[HSE06-D3(BJ)//r2SCAN+rVV10] amorphous MoO3 with 4.1 OH/nm² (model of the native oxide on Mo), reaction BuPO3H2 → O2P(OH)Bu* + H* (by O-H scission; BuPO3H2 = butylphosphonic acid), surface cell area 1.46 nm² (remark: not checked against measurements; one patch of a glass that a learned potential made; the path is probably at a poor site): reaction energy from the separated reactants to the adsorbed products = -1.42 eV
[RPBE ΔSCF on r2SCAN+rVV10 geometries] CoSi2(111) (bare, Si-Co-Si termination), surface Si atom (bonded to 3 Co and 3 Si, and to Cl of the adsorbate; 0.1 Å below the adsorbate-free surface's top heavy atom) beside reacted Cl2 (split into 2 × Cl (on Co and Si)), 0.91 nm⁻² coverage (remark: its lab check passed, but had no case like this; other products may be lower): Si 2p3/2 binding energy (referenced to the Fermi level, calibrated to one measured line) = 99.66 eV, Si 2p3/2 BE shift from the substrate signal = 0.16 eV
[DFT-LDA] polar orthorhombic (Pca21) ZrO2 with La on 6.25% of the cation sites and compensating vacancies on 1.56% of the O sites, one Zr30La2O63 quasi-random supercell as a single-domain (001) film, equibiaxial strain of -1%, Voigt axes set with 1 on the long axis and 3 on the polarization vector counted from the fluorite structure (remark: not checked against measurements): elastic tensor component C11 = 392 GPa, elastic tensor component C22 = 362 GPa, elastic tensor component C33 = 371 GPa, elastic tensor component C23 = 135 GPa, elastic tensor component C13 = 137 GPa, elastic tensor component C12 = 171 GPa
[DFT (r2SCAN)] amorphous InGaZnO4, Ga atom (bonded to 4 O; 2.90 Å from the defect) at interstitial H (charge -1; as H on metal; nearest metals Ga at 1.7 Å, Zn at 1.8 Å, Ga at 2.9 Å, Zn at 2.9 Å and Ga at 3.2 Å) (remark: not checked against measurements; a learned potential made the glass; usually not the lowest form at this charge; without the cell's charged background, about 0.2 eV higher per unit of positive charge; with the core hole its sign may differ): initial-state chemical shift of the Ga 1s binding energy from its mean in the defect-free film = 0.04 eV, defect-induced initial-state shift in the Ga 1s binding energy of the same atom = -0.02 eV
[r2SCAN+rVV10] amorphous carbon hydrogenated to 36 at.% H (model composition C96H54), one H2 molecule, most favorable site in one cell, center to nearest glass atom 2.39 Å before insertion, shortest contact after insertion 2.29 Å for H–H, no thermal motion (remark: the glass is a bond-switching model): total Bader charge of the molecule = 0.00 e, molecular bond length = 0.745 angstrom, maximum displacement magnitude among the glass matrix atoms = 0.06 angstrom, energy cost of deforming the glass = 0.01 eV
[r2SCAN+rVV10] clean m-HfO2(-111), ligand transfer O* + TiF4 → O-TiF3* + F*, which hands F to a top Hf atom (originally bonded to 6 O), 1.31 nm² supercell: length of the newly formed F-Hf bond in the product = 1.93 angstrom, length of the newly formed Ti-O bond in the product = 1.76 angstrom
[r2SCAN+rVV10] wurtzite Ga0.75Sc0.25N with compensating vacancies on 4.17% of the cation sites and compensating vacancies on 4.17% of the N sites, stress-free, one quasi-random Ga34Sc12N46 cell, uniform polarization reversal through the layered hexagonal structure (remark: not checked against measurements; includes an atom's hop to another site): ferroelectric switching energy barrier = 276.4 meV per formula unit, energy of the polarization-reversed state with respect to the starting state, for a fixed dopant arrangement = 6.9 meV per formula unit
[hybrid DFT (HSE06)] wurtzite GaN (space group P63mc, No. 186), Re-for-Ga substitution, lowest-energy configuration for each charge state (remark: not checked against measurements): V_rel (q = +2, EF = VBM) = 5.6 Å^3, V_rel (q = +2, EF = CBM) = 17.8 Å^3, dΔE_f/dε for (001) in-plane biaxial strain (positive in tension), q = +2, εF = 0 at the VBM = -178 meV/%, strain coefficient of the formation energy for uniaxial stress along [100], tension positive, charge state q = +2, EF = VBM = -60 meV/%
[r2SCAN+rVV10] H2Se adsorbed on bare W(110), coverage 0.88 per nm², intact (remark: at best metastable, as a reacted form is lower in r2SCAN+rVV10): shortest bond from adsorbate Se to surface W = 2.58 angstrom, largest Se-H bond length change upon adsorption = 0.035 angstrom
[r2SCAN with spin–orbit coupling] Li2AuIn (space group F-43m), r2SCAN structure: G/A (ballistic) across (001) = 0.750 ×10¹⁵ S/m², G/A (ballistic) across (110) = 0.737 ×10¹⁵ S/m², G/A (ballistic) across (111) = 0.755 ×10¹⁵ S/m²
[DFT (r2SCAN)] alpha-Al2O3 (space group R-3c, No. 167), Rh at an interstitial site, in the q = -1 charge state: ⟨q_Bader⟩ over 4 O atoms at 2.8 Å from the defect centre = -1.67 e, Bader charge on a single O atom at 2.9 Å from the defect centre = -1.62 e, ⟨q_Bader⟩ over 4 O atoms at 3.0 Å from the defect centre = -1.66 e, Bader charge on a single Al atom at 3.0 Å from the defect centre = 2.51 e, Bader charge on a single O atom at 5.1 Å from the defect centre = -1.66 e
[r2SCAN+rVV10] a 2-atom Cu cluster on α-cristobalite SiO2(101) with 4.9 Cl per nm², lowest flat-lying form: shortest intracluster Cu–Cu distance = 2.20 angstrom, nearest-neighbor distance to a surface Cl atom = 2.27 angstrom, overall charge state of the cluster from Bader charge analysis = 0.04 e, net Hirshfeld spin moment of the cluster = 0.0 μB, energy to detach the cluster from the support with its shape held frozen (positive if bound) = 1.08 eV
[RPBE] epitaxial Re film lattice-matched in plane to the bare ZrN(100) substrate (remark: the same calculation in r2SCAN+rVV10 missed its lab check on wetting): film growth energy per atom for ML 1 with unstrained bulk metal as the reference (negative sign = wetting) = 2.68 eV, energy cost per atom of growing monolayer 2 from strain-free bulk metal = -1.00 eV, energy cost per atom of growing monolayer 3 from strain-free bulk metal = 0.51 eV, energy per unit area to cover the bare substrate with one monolayer taken from the bulk metal = 4.10 J m-2, cohesive energy per atom of the first monolayer on the substrate, including film–substrate bonding, vs. free atoms (positive = bound) = 4.36 eV
[DFT (r2SCAN)] non-crystalline In–Ga–Zn oxide with [In]:[Ga]:[Zn] = 1:3:2, O atom (bonded to 3 Ga; 3.12 Å from the defect) at interstitial H (charge -1; as a hydroxyl; nearest metals Ga at 2.4 Å, Zn at 2.7 Å, Ga at 2.9 Å, In at 3.1 Å and In at 3.2 Å) (remark: not checked against measurements; a learned potential made the glass; metals trap two of the electrons, and in HSE06 such forms are almost never as stable as charge +1; includes a lasting rearrangement of the glass; without the cell's charged background, about 0.2 eV higher per unit of positive charge; with the core hole its sign may differ): initial-state chemical shift of the O 1s binding energy from its mean in the defect-free film = 0.56 eV, defect-induced initial-state shift in the O 1s binding energy of the same atom = -0.18 eV
[PBE0-D3(BJ)//ωB97X-D3(BJ)] gaseous NiOI, name: iodooxonickel (remark: the doublet is spin-contaminated, so the true gap may differ much): electronic energy of the doublet relative to the quartet = 0.30 eV
[scalar-relativistic MP2] isolated neutral Cl–Bi atom pair, ΔE = E_pair − ΣE_atom, lowest electronic state identified (remark: not checked against measurements): interaction potential at an internuclear distance of 0.9 Å = 270.3 eV
[DFT (r2SCAN)] heavily Sb-doped 4H-SiC (P6_3mc) with 2.78% substitution on the Si sublattice (1.3×10²¹ cm⁻³), periodic array of neutral dopants, site beside 4 C (quasi-cubic), at the undoped r2SCAN lattice, site symmetry 3m (remark: the same calculation in HSE06 missed its lab check; another form is close in energy, and other methods may prefer it): relative SOC correction to m_opt for the undoped host with rigid bands at the same electron concentration n = 0.0 %
[RPBE//r2SCAN+rVV10] Si(001) 2×1 surface without co-adsorbates, reaction PH* → P* + H* (decomposition of an adsorbed fragment; the group's H moves to a surface Si atom that is bonded to its site) bridging neighbouring atoms of two dimers in one row (Si and Si), 2.36 nm² supercell (remark: not checked against measurements; a state with two lone dangling bonds may have a lower, spin-polarized form; other bonds change too; the path was followed in a higher electronic state; the surface rearranged as it relaxed): E_rxn = -0.89 eV
[r2SCAN+rVV10] hydrogen-terminated 4H-SiC(0001) surface, reaction CH3(g) + H* → CH4(g) (abstraction by a radical) at a surface Si atom, 0.98 nm² supercell: ZPE correction to the activation barrier, relative to the adsorbed state = -0.01 eV, ΔE_ZPE of the TS with respect to the separated reactants = 0.01 eV, zero-point energy correction to the adsorption energy before reaction = 0.02 eV, zero-point correction to ΔE_rxn, from the separated reactants to the separated products = 0.16 eV
[scalar-relativistic r2SCAN] isolated neutral Si–Sc atom pair, lowest-energy state found, separate α and β spatial orbitals: difference between the numbers of majority- and minority-spin electrons at 1.6 Å = 1, difference between the numbers of majority- and minority-spin electrons at 1.8 Å = 1, difference between the numbers of majority- and minority-spin electrons at 2 Å = 1
[RPBE on r2SCAN geometries] Y atom dissolved interstitially in amorphous Ti42C17N41, starting positions at the largest voids, after relaxation, mean over sites (remark: the same calculation in r2SCAN missed its lab check; a learned potential made the glass; other atoms move most in some hops; single hops understate the barrier to diffusion): lowest barrier for a single hop = 1.65 eV, saddle-point energy of the lowest-barrier hop relative to bulk Y = -0.82 eV
[DFT (r2SCAN)] NbAs (space group I41md, No. 109), free-standing (001) nanofilm (thickness 0.59 nm), 4 atomic planes, different top and bottom terminations (top: Nb), ordered array of 8.3 F adatoms per nm² on the upper surface (remark: magnetic here, unlike the bulk, perhaps spuriously): optimized spacing between layers 1 and 2, counted from the top surface = 1.033 angstrom, optimized spacing between layers 2 and 3, counted from the top surface = 1.965 angstrom, optimized spacing between layers 3 and 4, counted from the top surface = 1.027 angstrom
[DFT (PBEsol)] cluster of 4 Ti atoms on Cu(100), lowest-energy structure found, unreacted with the surface (remark: the same calculation in r2SCAN+rVV10 missed its lab check; its magnetic state differs between methods): Eb = [n E_adatom/slab − E_cluster/slab − (n − 1) E_slab]/n = 0.80 eV, dissociation energy for loss of one atom as an isolated adatom = 1.13 eV, E/atom above the bulk metal = 0.89 eV, binding energy per atom relative to free atoms (positive = bound) = 4.93 eV, energy required to break up into separate 2- and 2-atom clusters on the surface = 1.39 eV
[HSE06 on r2SCAN+rVV10 geometries] tetragonal (P42/nmc) ZrO2 with Y on 6.25% of the cation sites, Gd on 6.25% of the cation sites and compensating vacancies on 3.12% of the O sites, stress-free, one quasi-random Zr28Y2Gd2O62 cell (remark: not checked against measurements; 4f levels left out): calculated band gap (counting any defect levels) = 5.57 eV
[rev-vdW-DF2//r2SCAN+rVV10] bare (0001) face of cobalt, reaction MoCp2H2 → MoH(C5H5)2* + H* (MoCp2H2 = bis(cyclopentadienyl)dihydridomolybdenum), surface cell area 0.84 nm² (remark: r2SCAN+rVV10 missed its lab check on barriers; crowded by its periodic images; the adsorbed molecule has a nearly broken bond): activation energy from the adsorbed state = 0.35 eV
[DFT (PBEsol)] O at the grain boundary of a Σ7 (321)[-111] symmetric tilt bicrystal of fcc Rh, GB solute coverage = 1.23 atoms nm⁻² (remark: the same calculation in r2SCAN missed its lab check): E_seg at the most stable site (reference: most stable site in bulk Rh, negative = bound) = -1.22 eV
[r2SCAN with spin–orbit coupling] Ag2CaGe2 (space group I4/mmm, No. 139) (remark: not checked against measurements): electron-phonon coupling strength λ = 0.301, transport electron-phonon coupling constant λtr along a = 0.302, transport electron-phonon coupling strength λtr for current along c = 0.285, logarithmically averaged phonon energy ħω_log = 12.8 meV
[r2SCAN+rVV10 with HSE06 band edges] 2H-WSe2 (space group P63/mmc), vanadium (V, which isn't a vacancy) on W's site, in the growth that favours it most, with chemical potentials relative to the elements of -2.57 eV for V and -1.82 eV for W (remark: the defect may not keep this charge in a larger cell; not checked against measurements): formation energy E_f of the defect with charge +1 for a Fermi level at the top of the valence band = 0.88 eV
[B2GP-PLYP-D3(BJ)//ωB97X-D3(BJ)] gas-phase dissociative electron attachment e⁻ + Ge(OH)(acac) → Ge(OH)⁻ + acac, acac: acetylacetonato (remark: not checked against measurements): minimum energy thermochemically required for the reaction at 0 K = 3.66 eV
[PBE0-D3(BJ)] gaseous MoO2Cl2(OH2): shortest centre–ligand Mo–O bond length = 1.657 angstrom, maximum centre–ligand Mo–O bond distance = 2.439 angstrom, Mo-Cl bond length (central atom to ligand) = 2.296 angstrom, intrinsic atomic orbital partial charge on the central molybdenum = 1.59 e, q_Bader(Mo), central atom = 2.53 e
[ωB97M-V/SMD//B3LYP-D4] Si–O bond cleavage in the silicon oxynitride cluster model Si(OSiH3)2(NH2)-OSiH3 by HF together with H3O⁺ in aqueous solution, 1 M pre-complexed etchant, +3 explicit H2O, associative route (remark: this method missed its lab check): Gibbs free energy change at 25 °C on going from the separated reactants to transition state 4 (breaking of the Si-O bond) = -13.5 kJ mol⁻¹, product-complex free energy at 25 °C, referenced to the free reactants = -30.9 kJ mol⁻¹
[PBEsol ΔSCF on r2SCAN+rVV10 geometries] gaseous tantalum pentachloride (TaCl5), Ta atom (bonded to 5 Cl), free gas-phase molecule (remark: its lab check passed, but lacked some of these elements; its calibration, in a metal, may not carry over; less sure for a transition metal in a compound): Ta 4f7/2 ionization potential (IP, relative to vacuum, aligned to one experimental line) = 33.25 eV